First-principles data

## AsAuPd$_{5}$ (P4/mmm)
SevenNet-0 (machine-learned potential) results
volume: 16.5 Å³/atom

## CGe$_{4}$Sn (P3m1)
r2SCAN meta-GGA results
volume: 21.1 Å³/atom

## NbTaV$_{4}$ (F-43m)
HSE12s results
volume: 14.7 Å³/atom

## Mg$_{3}$O$_{4}$Zn (Pmmm), +1.2% biaxial strain parallel to (001)
vdW-DF2 results
volume: 10.4 Å³/atom